Simulation summary

r2SCAN ΔSCF on r2SCAN+rVV10 geometries gives a surface Al atom (bonded to 5 O; 1.4 Å below the adsorbate-free surface's top heavy atom) beside the adsorbed product of the step OH* + EtSH → SEt* + H2O on hydroxylated α-Al2O3 (0001) facet with bridge-bonded OH at a surface concentration of 15.3/nm² (surface coverage 0.73 nm⁻²) (remark: its lab check passed, but had no case like this; the product may have lower forms) an Al 2p3/2 relative binding energy (substrate line set to zero) of 0.42 eV, an initial-state contribution to the Al 2p3/2 core-level shift relative to the substrate peak of 0.32 eV and a final-state contribution to the Al 2p3/2 core-level shift relative to the substrate peak of 0.10 eV.